crystal	space group	system	functional	formation enthalpy [eV]
SiAsN3	P2_1, no. 4	neutral missing Si atom (VSi), Si-rich conditions	r²SCAN+rVV10	7.0
Hf3AuN	Pm-3m, no. 221	neutral missing N atom (VN), N-rich conditions	r²SCAN+rVV10	4.6